Within LAK ΔSCF on r2SCAN geometries, an In atom (neighbours O at 2.06, 2.08, 2.12, 2.12 and 2.62 Å; nearest metal Zn at 3.00 Å; 2.59 Å from the defect) at an O vacancy (charge +2; the missing O was bonded to 2 In and 1 Zn; nearest metals In at 2.6 Å, In at 2.6 Å, Zn at 2.9 Å, Ga at 3.1 Å and In at 3.5 Å) in amorphous oxide with a metal composition of In:Ga:Zn = 3:1:1 (remark: not checked against measurements; a learned potential made the glass; includes a lasting rearrangement of the glass; without the cell's charged background, about 0.2 eV higher per unit of positive charge) is found to have an In 3d core-level binding energy shift relative to the In average in the defect-free film of 0.04 eV.
Within HSE06 ΔSCF on r2SCAN geometries, an O atom (of a hydroxyl; neighbours Ga at 2.00 Å (which has 5 O), In at 2.22 Å (6 O), In at 2.26 Å (5 O); H at 0.983 Å; 0.98 Å from the defect) at interstitial H (charge -1; as a hydroxyl; nearest metals Ga at 2.3 Å, In at 2.4 Å, Zn at 2.7 Å, In at 2.7 Å and Zn at 2.8 Å) in amorphous oxide with a metal composition of In:Ga:Zn = 2:1:2 (remark: a learned potential made the glass; it may ionize in a larger cell; metals trap two of the electrons, and in HSE06 such forms are almost never as stable as charge +1; without the cell's charged background, about 0.2 eV higher per unit of positive charge) is found to have an O 1s core-level binding energy shift relative to the O average in the defect-free film of 1.71 eV.
N substituting for O (NO) in monoclinic hafnium dioxide (charge +2, spin 1/2, on the O site with 3 Hf at a mean 2.08 Å, about C1 symmetry, nucleus: Hf with 7 O at 2.05 to 2.27 Å, 3.1 Å from the atom with the most spin) was studied in HSE06 hybrid DFT, where its integrated spin magnetization in the atom's Voronoi volume equals 0.005 electrons, its integrated p spin density inside the atomic PAW sphere equals 0.001 electrons and its atomic d spin population ρ$_d$ (PAW sphere) equals 0.004 electrons.
Within GGA-PBEsol, randomly distributed Si vacancies in W$_5$Si$_3$ (pentatungsten trisilicide) in I4/mcm (17% of Si sites, equivalent to 6.2 per 100 total lattice sites) is found to have a density of states at the Fermi level of 0.55 states/(eV atom).
Within r2SCAN-D4//PBE0-D3(BJ), the gas-phase reaction W(OiPr)6 → W(OH)(OiPr)5 + propene (remark: not checked against measurements) is found to have an enthalpy of activation at 298 K (one step) of 220.4 kJ mol⁻¹.
CH$_3$C(O)N(a) → CH$_3$CN(a) + O(a) on the Cu(111) facet was studied in harmonic transition-state theory on RPBE//rev-vdW-DF2, where its log10 of the forward rate constant in s⁻¹ at 200 °C equals 1.4, its log10 of the forward rate constant in s⁻¹ at 300 °C equals 3.4, its log10 of the forward rate constant in s⁻¹ at 400 °C equals 4.9 and its 300 °C reverse rate constant per site at unit coverages, log10(k/s⁻¹) equals 8.2.
gaseous NbO2⁺ (singlet, cation of: niobium dioxide) was studied in ωB97X-D3(BJ), where its ZPE equals 0.161 eV.
Within PBEsol on HSE06 geometries, Mn on Si's site in diamond cubic Si in Fd-3m (charge +1, spin 1, about Td symmetry, nucleus: Si with 4 Si at 2.36 Å, 7.69 Å from the atom with the most spin, mean of 12 alike) (remark: may be spin-contaminated) is found to have an integrated spin magnetization in the atom's Voronoi volume of -0.007 electrons.
An O atom (bonded to 2 In and 2 Zn; 3.42 Å from the defect) at an O vacancy holding one H (charge +1; as H on metal; the missing O was bonded to 4 In; nearest metals In at 2.0 Å, In at 2.3 Å, In at 2.4 Å, In at 2.4 Å and In at 3.4 Å) in amorphous oxide with a metal composition of In:Ga:Zn = 3:1:2 was studied in LAK on r2SCAN geometries (remark: such values missed their lab check; a learned potential made the glass; the structure isn't a minimum in HSE06; includes a lasting rearrangement of the glass), where its C_Q(¹⁷O) equals 2.25 MHz.
wurtzite Al$_{0.75}$Sc$_{0.25}$N co-doped with Mg (2.08% of cation sites) and Hf (2.08% of cation sites) (zero stress, single Al$_{34}$Sc$_{12}$HfMgN$_{48}$ SQS, monodomain state) was studied in HSE06 hybrid DFT (remark: not checked against measurements), where its piezoelectric tensor element e33 equals 2.28 C/m², its piezoelectric tensor element e31 equals -0.70 C/m², its piezoelectric tensor element e15 equals -0.27 C/m² and its piezoelectric stress constant e$_{31}$,f of a clamped thin film equals -1.94 C/m².
Within CCSD(T)-corrected RPA+rSE//r2SCAN+rVV10, aniline adsorbed on α-quartz SiO2(0001) with 9.7 geminal silanols per nm² (undissociated, 0.70 molecules/nm²) (remark: this method missed its lab check) is found to have an energy of adsorption, negative when adsorption is favorable of -0.59 eV.
Within HSE06//r2SCAN+rVV10, H-terminated Si$_{0.5}$Ge$_{0.5}$(100)-(2×1) (one H per dimer atom) after adsorption of 0.8 O atoms/nm² (1.23 nm² supercell) (remark: a rebuilt layer, which a real surface needn't reach; one random arrangement of the alloy; r2SCAN+rVV10 missed its lab check on level shifts) is found to have a valence-band maximum (VBM) of the upper half-slab on the absolute vacuum scale of -5.32 eV and a LUMO level of the upper half of the slab relative to vacuum of -3.35 eV.
Within r2SCAN+rVV10, brookite TiO2 with 4 Al for Ti and 4 Sb for Ti in 8 formula units (lowest arrangement found, stress-free, space group Pca21) (remark: not checked against measurements; the brookite cell's phonons weren't tested) is found to have a min(a, b, c) of 5.138 Å, a second-longest unit-cell edge of 5.426 Å, a lattice constant along the longest crystallographic axis of 9.081 Å, a formula-unit volume of 31.65 Å3 and a maximum atomic displacement from ideal positions of 0.12 Å.
Within HISS, an O vacancy near the interface of orthorhombic Hf0.5Zr0.5O2(100) on amorphous SiO2 (1.8 Å into the orthorhombic Hf0.5Zr0.5O2 from interface 2, at a site bonded to 1 Hf + 2 Zr) (remark: one site in one model; the same calculation in HSE06 missed its lab check) is found to have a thermodynamic transition level (+1/0) with respect to the valence band maximum of orthorhombic Hf$_{0.5}$Zr$_{0.5}$O$_2$ of 4.68 eV and a thermodynamic transition level (0/-2) with respect to the valence band maximum of orthorhombic Hf$_{0.5}$Zr$_{0.5}$O$_2$ of 5.76 eV.
the gas-phase ion-pair formation e⁻ + AsMe2(NHMe) → AsMe2⁻ + NHMe⁺ (rearranged) + e⁻ was studied in B2GP-PLYP-D3(BJ)//ωB97X-D3(BJ) (remark: not checked against measurements), where its thermodynamic energy threshold E$_{thr}$ at 0 K equals 8.00 eV.
the elementary step CH$_3$I* + * → CH$_3$* + I* on C54-TiSi$_2$(111) with Si termination was studied in harmonic transition-state theory on rev-vdW-DF2 (remark: this method missed its lab check on barriers), where its log10 of the forward rate constant in s⁻¹ at 200 °C equals 5.2, its log10 of the forward rate constant in s⁻¹ at 300 °C equals 6.5, its log10 of the forward rate constant in s⁻¹ at 400 °C equals 7.4, its 300 °C reverse rate constant per site at unit coverages, log10(k/s⁻¹) equals -3.0 and its log10 of the reaction probability per gas-surface collision at 300 °C equals -4.1.
a stack of MoSe2, MoSe2 and WSe2 (bottom to top) in AbA CaC BcB stacking (sites lettered from the bottom, anions in capitals, strained to a common lattice) was studied in HSE06-D3(BJ) on r2SCAN+rVV10 geometries (remark: not checked against measurements), where its potential step (top vacuum minus bottom vacuum) equals 121.5 mV and its 2D polarization P$_z$ (+z upward, normal to the layers) equals 1.076 pC/m.
Within r2SCAN+rVV10, (Be, W) co-doped anatase TiO$_2$ (1 Be_Ti + 1 W_Ti in 8 f.u.) (lowest-energy configuration found, zero stress) (remark: this method missed its lab check; the rutile cell is partly reconstructed; these methods wrongly put other TiO2 phases below rutile) is found to have a total energy referenced to the rutile polymorph of 29.8 meV per formula unit.
Within ωB97M-V//ωB97X-D3(BJ), the gas-phase ion-pair formation e⁻ + SnCl4(SMe2) → SnCl3(SMe2)⁺ + Cl⁻ + e⁻ (remark: not checked against measurements) is found to have a thermodynamic energy threshold E$_{thr}$ at 0 K of 6.53 eV.
The reaction Si-H + HF → Si-F + H2 of one molecule with one Si-H bond in hydrogenated amorphous silicon carbonitride (SiCN:H) with 39% H (modelled as Si36N22C28H54) (at one 1.49 Å bond picked for a low transition state, with the attacked Si bonded to 1 H, 2 N and 1 C, and the leaving H to 1 Si) was studied in PBE0-D3(BJ) on r2SCAN+rVV10 geometries (remark: not checked against measurements; the glass is a bond-switching model), where its E(pre-reaction complex) − E(empty glass) − E(free molecule) equals -0.35 eV.
Within rev-vdW-DF2//r2SCAN+rVV10, the reaction CCTBA → Co2(CO)6* + C6H10* (CCTBA = dicobalt hexacarbonyl tert-butylacetylene) on clean (0001) facet of Ru (surface cell area 1.01 nm²) (remark: r2SCAN+rVV10 missed its lab check on barriers; a higher saddle may lie on the way; crowded by its periodic images; the saddle covers only part of the step; the saddle may be that of another motion) is found to have a transition-state level, with the zero of energy at the separated reactants of -5.76 eV.
Within rev-vdW-DF2, HfBr$_4$ (hafnium(IV) bromide) in C2/c (remark: has imaginary modes) is found to have a volume of 32.6 Å³/atom.
Within RPBE on rescaled rev-vdW-DF2 geometries, substitutional S at a top-layer Al site of the Al-terminated θ-CuAl$_2$(001) surface (remark: the same calculation in rev-vdW-DF2 missed its lab check on pure metals; metastable, as the impurity lies lower away from the site) is found to have a substitution energy of S for Al (S referenced to gas-phase H$_2$S minus H$_2$, Al to solid Al) of -0.19 eV and an impurity segregation energy, E(this site) − E(same site type 4.7 Å deep) of -1.20 eV.
Within PBEsol on HSE06 geometries, an O vacancy with added 2 H (charge +4; 0.9 Å into the amorphous SiO2 from the interface; nearest its centre are H at 1.0 Å, O at 1.5 Å and O at 1.8 Å) in a stack of amorphous SiO$_2$ with a monoclinic HfO$_2$(001) overlayer (remark: atoms' shifts narrowly missed their lab check; one small model of the interface; includes a wider rearrangement of the stack; atoms move off their sites; the passivant doesn't stay bonded at the defect; the defect has rebonded away from its first site) is found to have a defect-induced O 1s BE shift in the initial-state approximation (one atom, 4.4 Å from the defect center) of 0.48 eV, a defect-induced O 1s BE shift in the initial-state approximation (one atom, 4.5 Å from the defect center) of 1.40 eV, a defect-induced initial-state O 1s binding-energy shift averaged over 2 atoms 4.6 Å from the defect center of 1.14 eV, a defect-induced Si 2p BE shift in the initial-state approximation (one atom, 4.6 Å from the defect center) of 1.79 eV, a defect-induced initial-state O 1s binding-energy shift averaged over 2 atoms 4.7 Å from the defect center of 1.46 eV and a defect-induced Si 2p BE shift in the initial-state approximation (one atom, 4.7 Å from the defect center) of 1.84 eV.
The recoil ejection of Si from the surface of rearranged form of amorphous Si3N4 with NH2 and NH (kick along the outward normal to the Si atom, which has 4 Si-N bonds to the surface and lies 3.29 Å below the highest atom, 1.16 nm² cell at 0 K) was studied in r2SCAN+rVV10 on r2SCAN geometries (remark: not checked against measurements; a learned potential made the glass), where its ΔE for removal of neutral Si to infinity (all atoms frozen) equals 14.93 eV.
Within r2SCAN + SOC + Boltzmann transport with a constant relaxation time, Ge$_3$I$_5$La$_6$ in C2/m (r2SCAN-relaxed structure, b < c < a) (remark: the same calculation in r2SCAN missed its lab check on Hall coefficients for a constant mean free path; without dispersion, so weakly bound layers or chains may lie too far apart; so anisotropic that a polycrystal's value can lie far from the mean) is found to have a direction-averaged initial slope dρ_H/dB of the ordinary Hall resistivity at 295 K (negative if electron-like) of -24.1 ×10⁻¹⁰ m³/C.
a polar o-phase (Pca21) ZrO$_2$ (111) film with 5 layers of metal ions and vacuum on both sides (spontaneous polarization along c, positive termination gains 1 F⁻ and negative termination gains 1 H⁺, both per 46 Å²) was studied in r2SCAN+rVV10 (remark: not checked against measurements), where its mean cation q$_{Bader}$ (cation layer 1 from the +P face) equals 2.67 e, its mean cation q$_{Bader}$ (cation layer 2 from the +P face) equals 2.68 e, its mean cation q$_{Bader}$ (cation layer 3 from the +P face) equals 2.68 e, its mean cation q$_{Bader}$ (cation layer 4 from the +P face) equals 2.68 e and its mean cation q$_{Bader}$ (cation layer 5 from the +P face) equals 2.66 e.
Within detailed balance with unit sticking on rev-vdW-DF2, HI on Ru/Si-terminated RuSi(110) (CsCl prototype) (remark: this method missed its lab check on binding energies) is found to have a common logarithm of the desorption rate coefficient k$_{des}$ in s⁻¹ at 200 °C of 9.2, a common logarithm of the desorption rate coefficient k$_{des}$ in s⁻¹ at 300 °C of 10.1 and a common logarithm of the desorption rate coefficient k$_{des}$ in s⁻¹ at 400 °C of 10.7.
Within a mean-field microkinetic model on RPBE//rev-vdW-DF2 (worse than guessing on published processes), thermal ALD of RuAl on Al-terminated RuAl(100) from Ru(tmm)(CO)3, then AlH3(N(CH3)3) (doses: 10 Pa for 2 s then 100 Pa for 10 s, with 5 s purges, tmm: trimethylenemethane) (remark: this model missed its lab check; growth from the precursor alone may be false; the model has no sink for the precursor's carbon, so any that stays limits growth; some by-products' volatility is assumed; the cycles deposit an excess of the co-reactant's metal, with solid Al2O3 favoured; the co-reactant alone keeps depositing its own metal) is found to have a net Al GPC at 200 °C of 6.7 atoms/nm², a net Ru GPC at 200 °C of 0.00 atoms/nm², a net Al GPC at 300 °C of 1400 atoms/nm² and a net Ru GPC at 300 °C of 0.00 atoms/nm².
Within transition-state theory on rev-vdW-DF2//r2SCAN+rVV10, the reaction [C2H5S]* + HfCl4 → Cl* + [C2H5S]HfCl3* at a full inhibitor layer of diethyl sulfide (bound by Et2S → C2H5S* + C2H5*; 2.7 per nm²) on clean (110) facet of W (supercell area 1.48 nm², p$_{gas}$ = 10 Pa) (remark: not checked against measurements; an unconfirmed saddle; with estimated vibrations) is found to have a log10 of the rate constant from the adsorbed state in s⁻¹ at 250 °C of 11.1.
Within optB88-vdW//rev-vdW-DF2, the reaction Pt(CH3)3(Cp)* → Pt(CH2)(CH3)2(Cp)* + H* on Si-terminated PtSi(011) (axes b < a < c) (remark: this method puts whole depositions too far uphill) is found to have an energy of reaction with all species adsorbed separately of -2.21 eV.
Within r2SCAN+rVV10, a polar o-phase (Pca21) Hf$_{0.5}$Zr$_{0.5}$O$_2$ (011) film with 8 layers of metal ions and vacuum on both sides (polar axis c, Hf and Zr in alternate planes, at +3% biaxial strain, with 1 × (OH⁻ added on the positive face and H⁺ added on the negative face) per 40 Å² cell) (remark: not checked against measurements) is found to have a mean nearest-neighbor cation–anion distance in cation layer 1 from the polarization's positive face of 2.093 Å, a mean nearest-neighbor cation–anion distance in cation layer 2 from the polarization's positive face of 2.157 Å, a mean nearest-neighbor cation–anion distance in cation layer 3 from the polarization's positive face of 2.158 Å, a mean nearest-neighbor cation–anion distance in cation layer 4 from the polarization's positive face of 2.148 Å, a mean nearest-neighbor cation–anion distance in cation layer 5 from the polarization's positive face of 2.145 Å and a mean nearest-neighbor cation–anion distance in cation layer 6 from the polarization's positive face of 2.142 Å.